DFT results

Compound & Space group & System & Functional & Remark & Result \\
\hline
CoNi$_2$Cu$_2$ & R3m, No. 160 & +1.5% (0001) biaxial strain & GGA-PBEsol & - & density of states within about 0.2 eV of the Fermi level 0.992 states/eV per atom; spin polarisation near the Fermi level -52.73 %; largest spin moment on one atom 1.674 μB; energy relative to the unstrained cell 6.063 meV/atom; mean in-plane stress, positive in tension 5.790 GPa \\
Sn4SSe2Te & Pm & on the lattice of Ge4SSe2Te & rev-vdW-DF2 & doubtful & density of states within about 0.2 eV of the Fermi level 0.068 states/eV per atom \\
LuWAs$_3$ & R$\bar{3}$c, No. 167 & P = 4 GPa & WC & - & density of states within about 0.2 eV of the Fermi level 0.642 states/eV per atom \\
ordered Zr$_{0.5}$Ti$_{0.5}$Si & Pmn2$_1$, No. 31 & uniaxially strained by +3% along [100], zero transverse strain & GGA-PBE & - & calculated band gap 0.0 eV \\
Cu2TaNbO6 & R3 & at 6 GPa & GGA-PBE & - & hole mass (harmonic mean over directions) 2.312 m_e \\
Ru$_5$Cu$_2$Al$_3$ & P2/m, No. 10 & P = 5 GPa & GGA-PBEsol & - & density of states within about 0.2 eV of the Fermi level 1.010 states/eV per atom \\
MoV$_3$Se$_8$ & C2/m, No. 12 & -2.4% (001) biaxial strain & GGA-PBEsol & - & magnetic moment 0.2 μB/atom \\
AuVO$_2$ & R$\bar{3}$m, No. 166 & - & rVV10 & - & density of states within about 0.2 eV of the Fermi level 0.421 states/eV per atom; mean Fermi velocity 3.005 10⁵ m/s; spin polarisation near the Fermi level 72.70 %; largest spin moment on one atom 0.766 μB \\
Al$_3$PAsSb & Cm, No. 8 & - & MS2 & - & volume 24 Å³/atom \\
GaAlN2 & Pna21 & - & PW91 & - & calculated smallest direct gap 3.156 eV \\
BaAg$_2$GeS$_4$ & I$\bar{4}$2m, No. 121 & - & GGA-PBE & - & electron effective mass 0.20 m_e \\
MgCdZn2O4 & R3m & +1.5% biaxial strain in the (11-20) plane & GGA-PBEsol & - & calculated band gap 0.4 eV \\
HfPtS$_4$ & P2/m, No. 10 & uniaxially strained by +2% along [100], zero transverse strain & MACE-MPA-0+D3(BJ) (machine-learned potential) & without LO-TO splitting & highest zone-center phonon 336 cm-1 \\
ZnLa$_2$O$_4$ & I4/mmm, No. 139 & - & GGA-PBEsol & - & hole mass (harmonic mean over directions) 0.673 m_e \\
In3NPAs & P3m1 & - & r²SCAN & - & lowest optical phonon at the zone centre (negative if imaginary) 39.58 cm⁻¹ \\
TiN & P$\bar{6}$m2, No. 187 & in the WN lattice & r²SCAN & - & magnetic moment 0.4 μB/atom \\
Ta$_5$C$_6$ & P6$_3$/mcm, No. 193 & - & SevenNet-0 (machine-learned potential) & without LO-TO splitting & highest zone-center phonon 647 cm-1 \\
SiC & Amm2, No. 38 & +2% (001) biaxial strain & GGA-PBEsol & - & longest distance from C to its first shell of neighbours 1.906 Å; strain normal to the (001) plane -1.281 % \\
PbZnSeTe & R3m, No. 160 & - & rVV10 & - & bulk modulus 25 GPa \\
HgCdSeTe & Pmm2, No. 25 & - & PBE+D3(BJ) & - & calculated band gap 0.0 eV \\
Mg$_5$Pb & R32, No. 155 & - & LAK & - & volume 24 Å³/atom \\
ScAlSi$_2$O$_7$ & C2, No. 5 & - & r²SCAN & - & formation energy -3.3 eV/atom \\
ordered CdS$_{0.75}$Se$_{0.25}$ & P3m1, No. 156 & -1% (0001) biaxial strain & GGA-PBE & doubtful & static dielectric constant 10 \\
V$_2$O$_5$ & I4/mmm, No. 139 & in the Ta$_2$O$_5$ lattice & GGA-PBE & - & density of states within about 0.2 eV of the Fermi level 0.378 states/eV per atom; largest spin moment on one atom 0.204 μB \\